r2SCAN run on tetragonal MoSi2 (I4/mmm, No. 139), yttrium-for-molybdenum substitution finished: net Bader charge of yttrium = 1.30 e, μ(Y) = 0 μB, Ω_rel = 14.7 Å^3, minimum Y-Si distance = 2.70 angstrom, minimum Y-Mo distance = 3.22 angstrom
r2SCAN run on Ru-site Y in amorphous Ru80P20, averaged over the different sites (remark: a learned potential made the glass) finished: Y Bader charge = 1.57 e, VB(Y) = 12.4 Å^3, Y magmom = 0 μB, d_min(Y–X), X = any neighbouring atom = 2.71 angstrom
r2SCAN run on Ti-site Y in amorphous Ru50Ti50, averaged over the different sites (remark: a learned potential made the glass) finished: Y Bader charge = 1.38 e, VB(Y) = 13.6 Å^3, Y magmom = 0 μB, d_min(Y–X), X = any neighbouring atom = 2.68 angstrom
r2SCAN run on cubic Al3Sc (Pm-3m, No. 221), yttrium-for-scandium substitution finished: net Bader charge of yttrium = 1.16 e, μ(Y) = 0 μB, minimum Y-Al distance = 2.94 angstrom
r2SCAN run on added yttrium atom in amorphous SiO2 with OH/Si = 1/6, q = 0, average of the lowest-energy sites of the cells (remark: the glass is a bond-switching model) finished: Y Bader charge = 2.03 e, net magnetic moment (spin) = 1 μB
r2SCAN run on ordered Hf0.5Zr0.5O2 (Pc, No. 7), complex of a scandium-for-hafnium substitution and an yttrium-for-hafnium substitution, polar orthorhombic phase, Hf and Zr in alternate (001) planes, charge 0, atom: Y with 7 O at 2.16 to 2.35 Å, part of the defect finished: ground-state Bader charge of Y = 2.24 e
r2SCAN run on cubic AlRu (Pm-3m, No. 221), yttrium diffusion via vacancies, occupying the Al lattice site, associated with a missing Al atom (remark: a structure wasn't relaxed in its final electronic state; in the lowest pair an atom of Ru has filled the Al vacancy and left its own site empty) finished: Bader charge on Y in the most stable configuration = 1.47 e, local magnetic moment on Y in the most stable configuration = 0 μB, relaxation volume in the lowest-energy state = 10.3 Å^3, shortest Y-Ru distance in the lowest-energy state = 2.65 angstrom, shortest Y-Al distance in the lowest-energy state = 2.96 angstrom
r2SCAN+rVV10 run on single Y atom on free-standing monolayer 1H-MoTe2 with one Te of the top layer substituted by O, adsorbed from above finished: Y Bader charge = 1.74 e, Hirshfeld magnetic moment of Y = 0.08 μB, net magnetic moment (spin) = 1 μB, minimum Y–O distance = 2.04 angstrom, minimum Y–Te distance = 2.92 angstrom, minimum Y–Mo distance = 2.93 angstrom
r2SCAN run on hexagonal La2O3 (P-3m1, No. 164), complex of an aluminum-for-lanthanum substitution and an yttrium-for-lanthanum substitution, charge 0, atom: Y with 7 O at 2.20 to 2.77 Å and 1 Al at 3.22 Å, part of the defect finished: ground-state Bader charge of Y = 2.19 e
r2SCAN run on tetragonal OSn, complex of a sodium-for-tin substitution and an yttrium-for-tin substitution, charge 0, atom: Y with 4 O at 2.16 to 2.24 Å, part of the defect finished: ground-state Bader charge of Y = 2.12 e
r2SCAN run on an extra Y atom in amorphous Ti38B25N37, relaxed from the largest voids, mean over sites (remark: a learned potential made the glass) finished: Bader charge of Y at the transition state of the easiest hop = 1.88 e, volume enclosed by the zero-flux surfaces around Y at the lowest-barrier hop's saddle point = 13.4 Å^3, magnetic moment of Y at the easiest hop's saddle = 0 μB, Y nearest-neighbor distance in the transition state of the easiest hop = 2.20 angstrom
r2SCAN run on cubic AlIr (Pm-3m, No. 221), yttrium diffusion via vacancies, occupying the Al lattice site, associated with a missing Al atom finished: Bader charge on Y in the most stable configuration = 1.59 e, local magnetic moment on Y in the most stable configuration = 0 μB, relaxation volume in the lowest-energy state = 5.2 Å^3, shortest Y-Ir distance in the lowest-energy state = 2.71 angstrom, shortest Y-Al distance in the lowest-energy state = 3.01 angstrom